| compound | space group | case | functional | remark | result |
|---|---|---|---|---|---|
| ZrB2 | P6/mmm, No. 191 | Ca substitutional on Zr | r²SCAN | - | Bader charge on Ca 1.20 e; local magnetic moment on Ca 0 μB; V_rel 3.5 Å³; nearest Ca–B separation 2.57 Å; nearest Ca–Zr separation 3.17 Å |
| β-Si3N4(0001) with 6.0 NH2 and 6.0 NH per nm² | - | C atom (in C9H24HfN3; bonded to 3 H and N; C-N 1.46 Å; one of 2 alike) of the adsorbed product of the step N-H* + Hf(NEtMe)4 → N-Hf(NEtMe)3* + HNEtMe, coverage 0.67 per nm² | r2SCAN ΔSCF on r2SCAN+rVV10 geometries | not checked against measurements; the product may have lower forms | C 1s core-level shift (CLS) vs. C bonded to 3 H and N in gas-phase TEMAH, averaged over 4 such atoms -1.63 eV; ΔBE_initial(C 1s) vs. C bonded to 3 H and N in gas-phase Hf(NEtMe)4, 4-atom mean -0.88 eV; screening contribution to the C 1s CLS relative to gas-phase TEMAHf (C bonded to 3 H and N, averaged over 4 such atoms) -0.75 eV |